DFT results

Y3Fe8Ni (space group R-3m) by r2SCAN => mean atomic volume 16 Å³ per atom
Pb3Bi2Te6 (space group R-3m) by r2SCAN+rVV10 => mean atoms-in-molecules (AIM) basin volume for Pb 27.4 Å^3, mean atoms-in-molecules (AIM) basin volume for Bi 27.8 Å^3, mean atoms-in-molecules (AIM) basin volume for Te 40.3 Å^3
Ca2Si (space group Fm-3m) by HSE06 => calculated Eg^dir 1.06 eV, calculated band gap in the presence of spin-orbit coupling 1.02 eV; vs measured: Ca2Si (Pnma): band gap = 0.9 eV (298 K), band gap = 0.9 eV (298 K, from conductivity slope or optical absorption edge, not stated which)
CsYSiO4 (space group P21/m) by r2SCAN shifted to the HSE06 gap => direct optical absorption onset E_onset at 1 μm⁻¹ 6.61 eV, calculated optical absorption onset relative to Eg 0.38 eV, direct optical absorption onset E_onset at 10 μm⁻¹ 7.38 eV, direct-transition absorption coefficient α(589 nm) 0.00 per μm, ideal solar cell efficiency for a 0.5 μm thick absorber with direct absorption only 0.0 %